First-principles data

Crystal & Space group & Method & Remark & Direct optical absorption onset E_onset at 1 μm⁻¹ [eV] & Calculated absorption onset energy minus bandgap [eV] & Direct optical absorption onset E_onset at 10 μm⁻¹ [eV] & α at 589 nm (direct transitions only) [per μm] & Ideal solar cell efficiency for a 0.5 μm thick absorber with direct absorption only [%] \\
\hline
KSr(CO3)F & No. 187 & r²SCAN shifted to the HSE06 gap & - & 7.30 & 1.39 & 8.54 & 0.00 & 0.0 \\
Rb2Tl2CdF6 & No. 12 & r²SCAN shifted to the HSE06 gap & - & 5.21 & 0.40 & 5.35 & 0.00 & 0.0 \\
Rb3ThF7 & Cm & r²SCAN shifted to the HSE06 gap & - & 8.30 & 0.28 & 9.30 & 0.00 & 0.0 \\
BaMgH3F & Cmcm & r²SCAN shifted to the HSE06 gap & - & 3.91 & 1.21 & 4.59 & 0.00 & 0.3 \\
NH4PH2S2 & No. 67 & r²SCAN+rVV10 shifted to the HSE06 gap & - & 4.19 & 0.06 & 4.48 & 0.00 & 0.0 \\
Na4GeO4 & P-1 & r²SCAN shifted to the HSE06 gap & - & 4.92 & 0.26 & 5.34 & 0.00 & 0.0 \\
SiSeS & No. 14 & r²SCAN+rVV10 shifted to the HSE06 gap & - & 3.83 & 0.14 & 4.24 & 0.00 & 0.2 \\
SrPt(SO4)2 & No. 12 & r²SCAN shifted to the HSE06 gap & - & 4.69 & 0.86 & 5.97 & 0.00 & 0.0 \\
RbNdS2 & No. 166 & r²SCAN+rVV10 shifted to the HSE06 gap & 4f levels left out & 3.62 & 0.50 & 3.72 & 0.00 & 0.7 \\
RbNF6 & No. 148 & r²SCAN shifted to the HSE06 gap & - & 4.90 & 0.28 & 5.62 & 0.00 & 0.0 \\
C16H16CdO10S & C2 & r²SCAN+rVV10 shifted to the HSE06 gap & - & 4.60 & 0.00 & 4.60 & 0.00 & 0.0 \\
Zn2Te3O7(TeO3) & No. 62 & r²SCAN shifted to the HSE06 gap & - & 3.99 & 0.03 & 4.20 & 0.00 & 0.0 \\
SiS2 & No. 24 & r²SCAN shifted to the HSE06 gap & - & 4.08 & 0.55 & 4.44 & 0.00 & 0.0 \\
CaTaBO5 & No. 15 & r²SCAN shifted to the HSE06 gap & - & 5.15 & 0.23 & 5.66 & 0.00 & 0.0 \\
Ba3Sc2O5I2 & I4/mmm & r²SCAN shifted to the HSE06 gap + SOC & - & 5.08 & 0.50 & 5.56 & 0.00 & 0.0 \\
TlSnF7 & No. 14 & r²SCAN shifted to the HSE06 gap & - & 4.32 & 0.13 & 5.20 & 0.00 & 0.0 \\